## cubic Cd3ZnSe4 (P-43m, #215)
r²SCAN results
magnetic moment per atom: 0.00 μB/atom